Calculated properties

Compound, Space group, Theory, Result
Pd6AuSn, C2/m, r2SCAN, density of states at the Fermi level with spin-orbit coupling 0.58 per eV per atom
NaBNH5, Pbca, r2SCAN+rVV10, B/G 2.10; longitudinal sound velocity v_L 4.58 km s⁻¹; transverse elastic wave velocity v_t 2.47 km s⁻¹; average sound speed v_avg 2.76 km s⁻¹; Debye temperature θ_D 398 K; theoretical minimum κ_L 1.2 W/m·K
Y4IrAg, "F-43m, #216", r2SCAN, "unscreened Drude plasma energy 1.31 eV; position of the lowest plasmon resonance 11.93 eV; solar energy absorption of an opaque layer 43 %; visible transmittance T_vis at a film thickness of 10 nm 22 %; mean ε2 over 800–2500 nm (interband only, no Drude term) 34"
Y2Pd2Pt4B, "I4/mmm, #139", r2SCAN, optical reflectivity R at 450 nm 58 %; optical reflectivity R at 550 nm 53 %; optical reflectivity R at 633 nm 52 %; optical reflectivity R at 650 nm 51 %
Y6Ga2Al, "Immm, #71", r2SCAN, number of electrons in occupied 4d states per Y atom 1.9; Y 4d-band center vs. E_F (occupied states) -1.29 eV; number of electrons in occupied 4s states per Ga atom 1.1; Ga 4s-band center vs. E_F (occupied states) -6.27 eV; number of electrons in occupied 4p states per Ga atom 2.6; Ga 4p-band center vs. E_F (occupied states) -1.66 eV
MnGa2AsO8, "Cmmm, #65", r2SCAN+U, zz component of the Mn electric-field-gradient tensor in its principal axis system 4.93 ×10²¹ V/m²; asymmetry parameter η of the Mn EFG tensor 0.92; size of the Mn NMR quadrupolar coupling C_Q 39.3 MHz; highest NQR transition frequency for Mn 10.5 MHz; zz component of the Ga electric-field-gradient tensor in its principal axis system 5.80 ×10²¹ V/m²; asymmetry parameter η of the Ga EFG tensor 0.22
ZrNi9In2, "R-3m, #166", r2SCAN+SOC, magnetic anisotropy energy density 0.13 MJ/m³; magnetic anisotropy ΔE 0.014 meV per magnetic atom; spin part of the magnetisation 0.18 T
Y2Rh2Sn3, C2/m, r2SCAN, imaginary part of the interband dielectric function at 0.5 eV 33; imaginary part of the interband dielectric function at 0.75 eV 29; imaginary part of the interband dielectric function at 1 eV 28; imaginary part of the interband dielectric function at 1.25 eV 29; imaginary part of the interband dielectric function at 1.5 eV 24; imaginary part of the interband dielectric function at 2 eV 18